Computed values

According to DFT-r2SCAN, an In atom (bonded to 6 O; 3.75 Å from the defect) at interstitial H (charge -1; as H on metal; nearest metals Zn at 1.7 Å, In at 1.9 Å, Zn at 3.0 Å, Ga at 3.3 Å and Ga at 3.5 Å) in low-density a-InGaZnO₄ model with ρ = 5.53 g·cm⁻³ (remark: such values missed their lab check, which had only other elements; a learned potential made the glass; usually not the lowest form at this charge) has a quadrupole coupling C_Q of ¹¹⁵In of 183 MHz and a field-gradient asymmetry η of 0.58.